Calculated properties

formula & space group & case & functional & density of states within about 0.4 eV of the Fermi level [states/eV per atom] \\
\hline
Ni2AuIn2 & P4/mbm & substitutional lead on the indium site (Pb_In), 1 in 12 & TM & 0.492 \\